{"formula": "carbon (C)", "sg": "Immm", "xc": "r2SCAN's bands fitted to HSE06's (with spin-orbit coupling)", "band gap of the bands used, in HSE06 with spin-orbit coupling [eV]": 1.36}
{"formula": "C4Nb5Zr", "sg": "C2/m", "xc": "r²SCAN", "density [g/cm³]": 7.43, "energy above competing phases [meV/atom]": 85, "cohesive energy [eV/atom]": 7.44, "states at Fermi level [per eV per atom]": 0.40}
{"formula": "ZnO", "sg": "F-43m", "xc": "TASK", "computed excess of the least direct gap over the band gap in TASK [eV]": 0.00}
{"formula": "AlHNaP", "sg": "P63mc", "case": "temperature: 300, mass of: Na, mass: 3.0", "xc": "Boltzmann equation in r2SCAN+rVV10, with Na's mass set to 3", "mean lattice thermal conductivity at 300 K by the Boltzmann equation in r2SCAN, with one element's mass changed [W/(m K)]": 10.72, "lattice thermal conductivity in its best direction at 300 K by the Boltzmann equation in r2SCAN, with one element's mass changed [W/(m K)]": 14.38, "lattice thermal conductivity in its worst direction at 300 K by the Boltzmann equation in r2SCAN, with one element's mass changed [W/(m K)]": 3.40, "ratio of the best direction's lattice thermal conductivity to the worst's at 300 K by the Boltzmann equation in r2SCAN, with one element's mass changed": 4.23, "mean lattice thermal conductivity with one isotope of each element at 300 K by the Boltzmann equation in r2SCAN, with one element's mass changed [W/(m K)]": 10.73, "mean width of the phonons, as a share of their frequency, at 300 K by the Boltzmann equation in r2SCAN, with one element's mass changed [%]": 3.25}
{"formula": "Mn6FeRh", "sg": "P4/mmm", "case": "(101) surface", "xc": "r²SCAN", "surface energy [J/m2]": 2.0}
{"formula": "Ni4O9Ta2", "sg": "P-3c1", "xc": "r2SCAN+U", "remark": "without scattering by spins", "lattice thermal conductivity along a at 300 K by the Boltzmann equation in r2SCAN+U [W/(m K)]": 8.20, "lattice thermal conductivity along b at 300 K by the Boltzmann equation in r2SCAN+U [W/(m K)]": 8.20, "lattice thermal conductivity along c at 300 K by the Boltzmann equation in r2SCAN+U [W/(m K)]": 8.18, "lattice thermal conductivity in its best direction at 300 K by the Boltzmann equation in r2SCAN+U [W/(m K)]": 8.20, "mean lattice thermal conductivity with one isotope of each element at 300 K by the Boltzmann equation in r2SCAN+U [W/(m K)]": 8.27}
{"formula": "CuO3Ta", "sg": "R-3c", "xc": "HSE", "remark": "without LO-TO splitting", "top optical phonon [cm-1]": 893}
{"formula": "CoO13Te6", "sg": "R-3", "xc": "r2SCAN+U", "density [g/cm³]": 5.96, "energy above competing phases [meV/atom]": 6}
{"formula": "Cr2GaC", "sg": "P63/mmc", "xc": "r²SCAN", "largest atomic moment [μB]": 1.84, "magnetisation [T]": 0.00, "size of the spin polarisation at Fermi level [%]": 0.00, "lead of parallel spins over the best other order [meV per magnetic atom]": -102}
{"formula": "La3OZn", "sg": "Imma", "xc": "r²SCAN", "bulk modulus [GPa]": 66}
{"formula": "clinopyroxene magnesium metagermanate", "sg": "C2/c", "xc": "r2SCAN+U", "bulk modulus [GPa]": 128, "experiment": "bulk modulus = 127 GPa (high-clinoenstatite, powder, 298 K, Birch-Murnaghan fit with K' fixed at 4, high-pressure XRD)"}
{"formula": "SrAg4Sb2", "sg": "R-3m", "xc": "r2SCAN+rVV10", "energy of formation [eV/atom]": -0.4}
{"formula": "α-magnesium orthosilicate", "xc": "an optimally tuned hybrid", "computed band gap [eV]": 8.7, "experiment": "band gap = 8.8 eV (forsterite, 298 K, approximate value)"}
{"formula": "Dy2MnNiO6 double perovskite", "xc": "r2SCAN+U", "volume [Å³/atom]": 11}
{"formula": "Cs2PtS2", "sg": "Immm", "xc": "derived from AMSET without the carriers' screening of phonons (r2SCAN's bands fitted to HSE06's, with spin-orbit coupling), and from the phonons' Boltzmann equation (r2SCAN+rVV10)", "peak figure of merit with electrons at 600 K for the lattice scaled from 300 K": 0.26}
{"formula": "AlInSe3(11-20) slab", "sg": "P61", "xc": "r2SCAN+rVV10", "surface energy [J/m2]": 0.5}
{"formula": "monoclinic gadolinium oxide(40-1) slab", "xc": "r²SCAN", "surface energy [J/m2]": 1.1}
{"formula": "LiSn2Te3", "sg": "Immm", "xc": "r2SCAN+rVV10", "bulk modulus [GPa]": 42}
{"formula": "CaGd2O4", "sg": "Fd-3m", "xc": "Boltzmann equation in r2SCAN", "share of the lattice thermal conductivity that is tunnelling between modes at 300 K by the Boltzmann equation in r2SCAN [%]": 3.00, "mean width of the phonons, as a share of their frequency, in r2SCAN at 300 K [%]": 2.0}
{"formula": "CN5O2Rb", "sg": "Cc", "xc": "r2SCAN+rVV10", "density [g/cm³]": 2.56, "energy above competing phases [meV/atom]": 612, "cohesive energy [eV/atom]": 4.43}
{"formula": "Bi2Pb2Se5", "sg": "P-3m1", "xc": "HSE06+D3", "energy of formation [eV/atom]": -0.5}
{"formula": "KLuO2", "sg": "R-3m", "xc": "HSE", "computed band gap [eV]": 5.4}
{"formula": "Bi3SbSe6", "sg": "P21/m", "xc": "HSE", "computed band gap [eV]": 1.5}
{"formula": "AgBa8Ga2", "sg": "C2/m", "xc": "r2SCAN+rVV10", "remark": "the magnetic order is undecided", "largest atomic moment [μB]": 0.12, "magnetisation [T]": 0.08, "size of the spin polarisation at Fermi level [%]": 13}